Computed values

Calculations on Ti(NH)Br3(a) → Ti(NH)Br2(a) + Br(a) on TiN(100)-N/Ti with rev-vdW-DF2 yield a titanium-bromine distance in the activated complex (bond being broken) of 3.96 Å, a modulus of the imaginary harmonic frequency of the transition structure on a rigid slab of 29 cm^-1, a net atomic Bader charges summed over the adsorbate in the transition state of -1.04 e and a change in forward activation energy on including zero-point energy of -0.01 eV.

With rev-vdW-DF2, we obtain for the reaction TiBr4* + Si* → TiBr3* + SiBr* on Si/Ti-terminated C54-TiSi2(131) (axes a < b < c) a titanium-bromine distance in the activated complex (bond being broken) of 4.17 Å, a Br–Si distance in the transition state, forming bond of 2.84 Å, a modulus of the imaginary harmonic frequency of the transition structure on a rigid slab of 81 cm^-1, a net atomic Bader charges summed over the adsorbate in the transition state of -0.75 e and a change in forward activation energy on including zero-point energy of -0.01 eV.